Computed values

Within r²SCAN+rVV10, a-Ta2O5-Ga2O3-HfO2 (26.3 mol% Ga2O3 and 24.6 mol% HfO2, balance Ta2O5) (remark: a learned potential made the glass) is found to have a density of 7.08 g/cm³.
a-SiO2-Al2O3 (28.2 mol% Al2O3, balance SiO2) was studied in r²SCAN+rVV10 (remark: a learned potential made the glass), where its density equals 2.533 g/cm³, its Young's modulus equals 86.455 GPa, its mean coordination of the cations equals 4.124, its mean bond length equals 1.696 Å and its formation energy equals -3.022 eV/atom.
amorphous As50Sn15Sb5Se30 was studied in r²SCAN+rVV10 (remark: a learned potential made the glass), where its density equals 5.18 g/cm³.
Within r²SCAN+rVV10, amorphous Ge38Se40Te22 (remark: a learned potential made the glass) is found to have a density of 4.70 g/cm³.
Within DFT-r2SCAN, B29C5Fe66 metallic glass (remark: a learned potential made the glass) is found to have a density of 7.05 g/cm³.
a-Si0.56Al0.37Zr0.07OxNy (N/(N+O) = 0.06) was studied in r²SCAN+rVV10 (remark: a learned potential made the glass), where its density equals 2.868 g/cm³, its Young's modulus equals 101.293 GPa, its mean coordination of the cations equals 4.284, its mean bond length equals 1.744 Å and its formation energy equals -2.930 eV/atom.
a-Ta0.79Ga0.21O2.29 was studied in r²SCAN+rVV10 (remark: a learned potential made the glass), where its density equals 7.13 g/cm³.
Within r²SCAN+rVV10, a-Ge16Sb48Se20Te16 (remark: a learned potential made the glass) is found to have a density of 5.659 g/cm³, a Young's modulus of 26.988 GPa, a mean coordination of 2.897, a mean bond length of 2.744 Å and a formation energy of 0.012 eV/atom.
a-ZrO2-TiO2-Al2O3-HfO2 (14.7 mol% TiO2, 6.3 mol% HfO2 and 4.7 mol% Al2O3, balance ZrO2) was studied in r²SCAN+rVV10 (remark: a learned potential made the glass), where its density equals 5.48 g/cm³.
Within r²SCAN+rVV10, a-Si0.53Ge0.47O2 (remark: a learned potential made the glass) is found to have a density of 2.840 g/cm³, a Young's modulus of 53.725 GPa, a mean coordination of the cations of 4.025, a mean bond length of 1.681 Å and a formation energy of -2.370 eV/atom.
Within r²SCAN+rVV10, a-Hf0.82Lu0.18OxNy (N/(N+O) = 0.5) (remark: a learned potential made the glass) is found to have a density of 10.0 g/cm³.
Within r²SCAN+rVV10, a-As42Se19Te39 (remark: a learned potential made the glass) is found to have a density of 5.137 g/cm³, a Young's modulus of 18.706 GPa, a mean coordination of 2.460, a mean bond length of 2.583 Å and a formation energy of 0.073 eV/atom.